Computed values

## Ca4NS (space group P2/m)
r2SCAN+rVV10 results
mean Bader basin volume V_Bader of Ca: 20.3 Å^3
mean Bader basin volume V_Bader of N: 22.9 Å^3
mean Bader basin volume V_Bader of S: 34.0 Å^3

## Hf5Fe4Pt (space group P4/mmm, No. 123)
r2SCAN results
mean Bader basin volume V_Bader of Hf: 13.9 Å^3
mean Bader basin volume V_Bader of Fe: 17.3 Å^3
mean Bader basin volume V_Bader of Pt: 22.4 Å^3

## Sc3HfCu4 (space group R-3m, No. 166)
r2SCAN results
mean Bader basin volume V_Bader of Sc: 11.5 Å^3
mean Bader basin volume V_Bader of Hf: 15.8 Å^3
mean Bader basin volume V_Bader of Cu: 21.2 Å^3

## CoMn3O8 (space group R-3m, No. 166)
r2SCAN+U results
mean Bader basin volume V_Bader of Co: 6.7 Å^3
mean Bader basin volume V_Bader of Mn: 6.8 Å^3
mean Bader basin volume V_Bader of O: 12.8 Å^3

## V2CrNi (space group P4/mmm, No. 123)
r2SCAN results
mean Bader basin volume V_Bader of V: 10.8 Å^3
mean Bader basin volume V_Bader of Cr: 13.3 Å^3
mean Bader basin volume V_Bader of Ni: 14.6 Å^3

## WMn2Pd9 (space group P4/mmm, No. 123)
r2SCAN results
mean Bader basin volume V_Bader of W: 13.7 Å^3
mean Bader basin volume V_Bader of Mn: 11.2 Å^3
mean Bader basin volume V_Bader of Pd: 15.9 Å^3

## CaLa2Pd9 (space group R-3m, No. 166)
r2SCAN results
mean Bader basin volume V_Bader of Ca: 14.2 Å^3
mean Bader basin volume V_Bader of La: 20.7 Å^3
mean Bader basin volume V_Bader of Pd: 19.2 Å^3

## Mg4Ag2Au3 (space group C2/m, No. 12)
r2SCAN results
mean Bader basin volume V_Bader of Mg: 5.9 Å^3
mean Bader basin volume V_Bader of Ag: 23.5 Å^3
mean Bader basin volume V_Bader of Au: 29.2 Å^3

## CaIn (space group I4/mmm, No. 139)
r2SCAN results
mean Bader basin volume V_Bader of Ca: 15.9 Å^3
mean Bader basin volume V_Bader of In: 40.6 Å^3

## C17H19ClN2S (space group Pc, No. 7)
r2SCAN+rVV10 results
mean Bader basin volume V_Bader of C: 10.2 Å^3
mean Bader basin volume V_Bader of H: 6.0 Å^3
mean Bader basin volume V_Bader of N: 15.2 Å^3
mean Bader basin volume V_Bader of S: 26.7 Å^3
mean Bader basin volume V_Bader of Cl: 33.8 Å^3

## C10H9CuN2O8 (space group P-1, No. 2)
r2SCAN+rVV10 results
mean Bader basin volume V_Bader of N: 11.5 Å^3
mean Bader basin volume V_Bader of H: 2.7 Å^3
mean Bader basin volume V_Bader of Cu: 15.0 Å^3
mean Bader basin volume V_Bader of C: 7.6 Å^3
mean Bader basin volume V_Bader of O: 16.6 Å^3

## CaCoSi3 (space group Cmmm, No. 65)
r2SCAN results
mean Bader basin volume V_Bader of Ca: 12.5 Å^3
mean Bader basin volume V_Bader of Co: 15.8 Å^3
mean Bader basin volume V_Bader of Si: 18.3 Å^3